At the r2SCAN+rVV10 level, polar Pca2₁ Hf0.5Zr0.5O2 containing Yb on 12.5% of cation sites together with compensating O-site vacancies on 3.12% of O sites (fully relaxed, single Hf14Zr14Yb4O62 SQS) shows an effective number of nearest neighbors of Yb of 6.7, an average length of bonds to Yb of 2.261 Å, an effective number of nearest neighbors of Hf of 6.5, an average length of bonds to Hf of 2.121 Å, an effective number of nearest neighbors of Zr of 6.6 and an average length of bonds to Zr of 2.142 Å.